DFT results

r2SCAN+rVV10 predicts that non-crystalline Si<sub>0.54</sub>Ge<sub>0.27</sub>Al<sub>0.19</sub>O<sub>1.91</sub> (remark: a learned potential made the glass; the cells have voids) has a mean Born charge (Al) of 2.66 e, a mean Born charge (Ge) of 3.18 e, a mean Born charge (O) of -1.63 e and a mean Born charge (Si) of 3.23 e.